Simulation summary

## CaGe (space group Cmcm), spin-orbit: if heavy
r2SCAN results
α²F-weighted log-average phonon energy from r2SCAN, including any correction for SOC: 16.2 meV
electron–phonon coupling constant times mean square phonon energy (r2SCAN, including any spin–orbit correction): 95 meV²

## rock-salt scandium monosulfide, spin-orbit: if heavy
r2SCAN results
α²F-weighted log-average phonon energy from r2SCAN, including any correction for SOC: 16.0 meV
clean-limit λ$_L$ (r2SCAN, SOC-corrected where applicable): 40 nm
ξ$_0$ (clean limit, r2SCAN + any SOC correction): 62 nm
r2SCAN Fermi-surface spread of the superconducting gap Δ$_k$, including any spin-orbit correction: 54 %
electron–phonon coupling constant times mean square phonon energy (r2SCAN, including any spin–orbit correction): 327 meV²
defect-free depairing current density j$_{dp}$: 99 MA/cm²

## ordered YSe$_{0.75}$S$_{0.25}$ (space group I4/mmm, tetragonal), spin-orbit: if heavy
r2SCAN results
α²F-weighted log-average phonon energy from r2SCAN, including any correction for SOC: 9.1 meV
clean-limit λ$_L$ (r2SCAN, SOC-corrected where applicable): 49 nm
ξ$_0$ (clean limit, r2SCAN + any SOC correction): 71 nm
r2SCAN Fermi-surface spread of the superconducting gap Δ$_k$, including any spin-orbit correction: 52 %
electron–phonon coupling constant times mean square phonon energy (r2SCAN, including any spin–orbit correction): 167 meV²

## ScNb$_4$C$_4$H (space group I4/m, tetragonal), spin-orbit: if heavy
r2SCAN results
α²F-weighted log-average phonon energy from r2SCAN, including any correction for SOC: 31.4 meV
clean-limit λ$_L$ (r2SCAN, SOC-corrected where applicable): 60 nm
ξ$_0$ (clean limit, r2SCAN + any SOC correction): 26 nm
r2SCAN Fermi-surface spread of the superconducting gap Δ$_k$, including any spin-orbit correction: 38 %
electron–phonon coupling constant times mean square phonon energy (r2SCAN, including any spin–orbit correction): 1624 meV²

## ScBeSi (space group P6$_3$/mmc, hexagonal), spin-orbit: if heavy
r2SCAN results
α²F-weighted log-average phonon energy from r2SCAN, including any correction for SOC: 32.9 meV
electron–phonon coupling constant times mean square phonon energy (r2SCAN, including any spin–orbit correction): 456 meV²

## Sc$_3$ZrON$_3$ (space group Pm-3m, cubic), spin-orbit: if heavy
r2SCAN results
α²F-weighted log-average phonon energy from r2SCAN, including any correction for SOC: 43.3 meV
clean-limit λ$_L$ (r2SCAN, SOC-corrected where applicable): 38 nm
ξ$_0$ (clean limit, r2SCAN + any SOC correction): 1547 nm
electron–phonon coupling constant times mean square phonon energy (r2SCAN, including any spin–orbit correction): 872 meV²

## ScZrP$_2$ (space group P4/mmm, tetragonal), spin-orbit: if heavy
r2SCAN results
α²F-weighted log-average phonon energy from r2SCAN, including any correction for SOC: 21.7 meV
clean-limit λ$_L$ (r2SCAN, SOC-corrected where applicable): 43 nm
ξ$_0$ (clean limit, r2SCAN + any SOC correction): 3240 nm
r2SCAN Fermi-surface spread of the superconducting gap Δ$_k$, including any spin-orbit correction: 403 %
electron–phonon coupling constant times mean square phonon energy (r2SCAN, including any spin–orbit correction): 256 meV²

## Ga$_3$S$_4$ (space group Fd-3m, cubic), spin-orbit: if heavy
r2SCAN results
α²F-weighted log-average phonon energy from r2SCAN, including any correction for SOC: 17.7 meV
clean-limit λ$_L$ (r2SCAN, SOC-corrected where applicable): 58 nm
ξ$_0$ (clean limit, r2SCAN + any SOC correction): 400 nm
r2SCAN Fermi-surface spread of the superconducting gap Δ$_k$, including any spin-orbit correction: 36 %
electron–phonon coupling constant times mean square phonon energy (r2SCAN, including any spin–orbit correction): 320 meV²

## TcGe (space group P2$_1$3, cubic), spin-orbit: if heavy
r2SCAN results
α²F-weighted log-average phonon energy from r2SCAN, including any correction for SOC: 17.3 meV
clean-limit λ$_L$ (r2SCAN, SOC-corrected where applicable): 85 nm
ξ$_0$ (clean limit, r2SCAN + any SOC correction): 96 nm
r2SCAN Fermi-surface spread of the superconducting gap Δ$_k$, including any spin-orbit correction: 31 %
electron–phonon coupling constant times mean square phonon energy (r2SCAN, including any spin–orbit correction): 222 meV²
defect-free depairing current density j$_{dp}$: 14 MA/cm²

## PdBe$_2$ (space group Fd-3m, cubic), spin-orbit: if heavy
r2SCAN results
α²F-weighted log-average phonon energy from r2SCAN, including any correction for SOC: 23.8 meV
clean-limit λ$_L$ (r2SCAN, SOC-corrected where applicable): 35 nm
ξ$_0$ (clean limit, r2SCAN + any SOC correction): 120 nm
r2SCAN Fermi-surface spread of the superconducting gap Δ$_k$, including any spin-orbit correction: 32 %
electron–phonon coupling constant times mean square phonon energy (r2SCAN, including any spin–orbit correction): 1050 meV²

## Sc$_3$AlO (space group Pm-3m, cubic), spin-orbit: if heavy
r2SCAN results
α²F-weighted log-average phonon energy from r2SCAN, including any correction for SOC: 25.3 meV
clean-limit λ$_L$ (r2SCAN, SOC-corrected where applicable): 63 nm
ξ$_0$ (clean limit, r2SCAN + any SOC correction): 693 nm
electron–phonon coupling constant times mean square phonon energy (r2SCAN, including any spin–orbit correction): 368 meV²
thermodynamic critical field H$_c$ at 0 K: 6 mT

## Tc9Ni (space group Amm2), spin-orbit: if heavy
r2SCAN results
α²F-weighted log-average phonon energy from r2SCAN, including any correction for SOC: 18.0 meV
clean-limit λ$_L$ (r2SCAN, SOC-corrected where applicable): 60 nm
ξ$_0$ (clean limit, r2SCAN + any SOC correction): 16 nm
r2SCAN Fermi-surface spread of the superconducting gap Δ$_k$, including any spin-orbit correction: 28 %
electron–phonon coupling constant times mean square phonon energy (r2SCAN, including any spin–orbit correction): 390 meV²

## Sc$_4$O$_3$ (space group Cmmm, orthorhombic), spin-orbit: if heavy
r2SCAN results
α²F-weighted log-average phonon energy from r2SCAN, including any correction for SOC: 29.2 meV
clean-limit λ$_L$ (r2SCAN, SOC-corrected where applicable): 73 nm
ξ$_0$ (clean limit, r2SCAN + any SOC correction): 32 nm
r2SCAN Fermi-surface spread of the superconducting gap Δ$_k$, including any spin-orbit correction: 27 %
electron–phonon coupling constant times mean square phonon energy (r2SCAN, including any spin–orbit correction): 776 meV²
thermodynamic critical field H$_c$ at 0 K: 110 mT

## BaAlGe (space group P6$_3$/mmc, hexagonal), spin-orbit: if heavy
r2SCAN results
α²F-weighted log-average phonon energy from r2SCAN, including any correction for SOC: 7.1 meV
clean-limit λ$_L$ (r2SCAN, SOC-corrected where applicable): 87 nm
ξ$_0$ (clean limit, r2SCAN + any SOC correction): 34 nm
r2SCAN Fermi-surface spread of the superconducting gap Δ$_k$, including any spin-orbit correction: 25 %
electron–phonon coupling constant times mean square phonon energy (r2SCAN, including any spin–orbit correction): 152 meV²
defect-free depairing current density j$_{dp}$: 38 MA/cm²

## Li$_2$MgB$_4$ (space group R-3m, rhombohedral), spin-orbit: if heavy
r2SCAN results
α²F-weighted log-average phonon energy from r2SCAN, including any correction for SOC: 59.1 meV
clean-limit λ$_L$ (r2SCAN, SOC-corrected where applicable): 50 nm
ξ$_0$ (clean limit, r2SCAN + any SOC correction): 70 nm
r2SCAN Fermi-surface spread of the superconducting gap Δ$_k$, including any spin-orbit correction: 197 %
electron–phonon coupling constant times mean square phonon energy (r2SCAN, including any spin–orbit correction): 2535 meV²

## ScMo2C2H (space group Imm2), spin-orbit: if heavy
r2SCAN results
α²F-weighted log-average phonon energy from r2SCAN, including any correction for SOC: 25.6 meV
clean-limit λ$_L$ (r2SCAN, SOC-corrected where applicable): 60 nm
ξ$_0$ (clean limit, r2SCAN + any SOC correction): 33 nm
r2SCAN Fermi-surface spread of the superconducting gap Δ$_k$, including any spin-orbit correction: 52 %
electron–phonon coupling constant times mean square phonon energy (r2SCAN, including any spin–orbit correction): 1511 meV²

## MgPdAs (space group F-43m, cubic), spin-orbit: if heavy
r2SCAN results
α²F-weighted log-average phonon energy from r2SCAN, including any correction for SOC: 10.5 meV
clean-limit λ$_L$ (r2SCAN, SOC-corrected where applicable): 43 nm
ξ$_0$ (clean limit, r2SCAN + any SOC correction): 193 nm
r2SCAN Fermi-surface spread of the superconducting gap Δ$_k$, including any spin-orbit correction: 15 %
electron–phonon coupling constant times mean square phonon energy (r2SCAN, including any spin–orbit correction): 140 meV²

## Zr$_2$Nb$_3$MoB$_{12}$ (space group P6/mmm, hexagonal), spin-orbit: if heavy
r2SCAN results
α²F-weighted log-average phonon energy from r2SCAN, including any correction for SOC: 24.3 meV
clean-limit λ$_L$ (r2SCAN, SOC-corrected where applicable): 48 nm
ξ$_0$ (clean limit, r2SCAN + any SOC correction): 43 nm
r2SCAN Fermi-surface spread of the superconducting gap Δ$_k$, including any spin-orbit correction: 54 %
electron–phonon coupling constant times mean square phonon energy (r2SCAN, including any spin–orbit correction): 1282 meV²

## YZrN$_2$ (space group R-3m, rhombohedral), spin-orbit: if heavy
r2SCAN results
α²F-weighted log-average phonon energy from r2SCAN, including any correction for SOC: 37.5 meV
clean-limit λ$_L$ (r2SCAN, SOC-corrected where applicable): 39 nm
ξ$_0$ (clean limit, r2SCAN + any SOC correction): 461 nm
r2SCAN Fermi-surface spread of the superconducting gap Δ$_k$, including any spin-orbit correction: 41 %
electron–phonon coupling constant times mean square phonon energy (r2SCAN, including any spin–orbit correction): 909 meV²

## BaGe2 (space group P-3m1), spin-orbit: if heavy
r2SCAN results
α²F-weighted log-average phonon energy from r2SCAN, including any correction for SOC: 13.6 meV
electron–phonon coupling constant times mean square phonon energy (r2SCAN, including any spin–orbit correction): 39 meV²

## Zr2MoTc3 (space group P63/mmc), spin-orbit: if heavy
r2SCAN results
α²F-weighted log-average phonon energy from r2SCAN, including any correction for SOC: 12.3 meV
clean-limit λ$_L$ (r2SCAN, SOC-corrected where applicable): 80 nm
clean-limit coherence length: 7 nm
r2SCAN Fermi-surface spread of the superconducting gap Δ$_k$, including any spin-orbit correction: 33 %
electron–phonon coupling constant times mean square phonon energy (r2SCAN, including any spin–orbit correction): 408 meV²

## La$_2$Rh$_5$PdB$_4$ (space group Pmmm, orthorhombic), spin-orbit: if heavy
r2SCAN results
α²F-weighted log-average phonon energy from r2SCAN, including any correction for SOC: 14.6 meV
clean-limit λ$_L$ (r2SCAN, SOC-corrected where applicable): 53 nm
ξ$_0$ (clean limit, r2SCAN + any SOC correction): 235 nm
r2SCAN Fermi-surface spread of the superconducting gap Δ$_k$, including any spin-orbit correction: 105 %
electron–phonon coupling constant times mean square phonon energy (r2SCAN, including any spin–orbit correction): 382 meV²

## LaRh$_2$B$_2$ (space group Fddd, orthorhombic), spin-orbit: if heavy
r2SCAN results
α²F-weighted log-average phonon energy from r2SCAN, including any correction for SOC: 16.4 meV
clean-limit λ$_L$ (r2SCAN, SOC-corrected where applicable): 68 nm
ξ$_0$ (clean limit, r2SCAN + any SOC correction): 414 nm
electron–phonon coupling constant times mean square phonon energy (r2SCAN, including any spin–orbit correction): 414 meV²

## ScTi4N5 (space group I4/m), spin-orbit: if heavy
r2SCAN results
α²F-weighted log-average phonon energy from r2SCAN, including any correction for SOC: 34.3 meV
clean-limit λ$_L$ (r2SCAN, SOC-corrected where applicable): 41 nm
ξ$_0$ (clean limit, r2SCAN + any SOC correction): 49 nm
r2SCAN Fermi-surface spread of the superconducting gap Δ$_k$, including any spin-orbit correction: 39 %
electron–phonon coupling constant times mean square phonon energy (r2SCAN, including any spin–orbit correction): 1260 meV²

## Nb$_5$NiAl$_2$ (space group I4/mcm, tetragonal), spin-orbit: if heavy
r2SCAN results
α²F-weighted log-average phonon energy from r2SCAN, including any correction for SOC: 16.8 meV
clean-limit λ$_L$ (r2SCAN, SOC-corrected where applicable): 94 nm
ξ$_0$ (clean limit, r2SCAN + any SOC correction): 163 nm
r2SCAN Fermi-surface spread of the superconducting gap Δ$_k$, including any spin-orbit correction: 52 %
electron–phonon coupling constant times mean square phonon energy (r2SCAN, including any spin–orbit correction): 218 meV²

## NbBeSi (space group P6$_3$/mmc, hexagonal), spin-orbit: if heavy
r2SCAN results
α²F-weighted log-average phonon energy from r2SCAN, including any correction for SOC: 23.4 meV
clean-limit λ$_L$ (r2SCAN, SOC-corrected where applicable): 45 nm
ξ$_0$ (clean limit, r2SCAN + any SOC correction): 1514 nm
electron–phonon coupling constant times mean square phonon energy (r2SCAN, including any spin–orbit correction): 388 meV²

## V$_6$CoGa (space group Pm-3, cubic), spin-orbit: if heavy
r2SCAN results
α²F-weighted log-average phonon energy from r2SCAN, including any correction for SOC: 23.4 meV
clean-limit λ$_L$ (r2SCAN, SOC-corrected where applicable): 95 nm
ξ$_0$ (clean limit, r2SCAN + any SOC correction): 5 nm
r2SCAN Fermi-surface spread of the superconducting gap Δ$_k$, including any spin-orbit correction: 25 %
electron–phonon coupling constant times mean square phonon energy (r2SCAN, including any spin–orbit correction): 741 meV²
thermodynamic critical field H$_c$ at 0 K: 495 mT

## Ba3Nb4O12 (space group Im-3m), spin-orbit: if heavy
r2SCAN results
α²F-weighted log-average phonon energy from r2SCAN, including any correction for SOC: 39.1 meV
electron–phonon coupling constant times mean square phonon energy (r2SCAN, including any spin–orbit correction): 493 meV²

## Ti$_2$Nb$_3$Cu$_2$ (space group I4/mmm, tetragonal), spin-orbit: if heavy
r2SCAN results
α²F-weighted log-average phonon energy from r2SCAN, including any correction for SOC: 15.0 meV
clean-limit λ$_L$ (r2SCAN, SOC-corrected where applicable): 55 nm
ξ$_0$ (clean limit, r2SCAN + any SOC correction): 29 nm
r2SCAN Fermi-surface spread of the superconducting gap Δ$_k$, including any spin-orbit correction: 59 %
electron–phonon coupling constant times mean square phonon energy (r2SCAN, including any spin–orbit correction): 317 meV²

## Y2Tc3Rh (space group P63/mmc), spin-orbit: if heavy
r2SCAN results
α²F-weighted log-average phonon energy from r2SCAN, including any correction for SOC: 12.8 meV
clean-limit λ$_L$ (r2SCAN, SOC-corrected where applicable): 52 nm
ξ$_0$ (clean limit, r2SCAN + any SOC correction): 498 nm
r2SCAN Fermi-surface spread of the superconducting gap Δ$_k$, including any spin-orbit correction: 118 %
electron–phonon coupling constant times mean square phonon energy (r2SCAN, including any spin–orbit correction): 133 meV²

## ScGe (space group Pnma), spin-orbit: if heavy
r2SCAN results
α²F-weighted log-average phonon energy from r2SCAN, including any correction for SOC: 21.2 meV
electron–phonon coupling constant times mean square phonon energy (r2SCAN, including any spin–orbit correction): 134 meV²